Simulation summary

## PaOBr₃ [#12]
r²SCAN+D3(BJ) results
remark: without LO-TO splitting
top optical phonon: 579 cm-1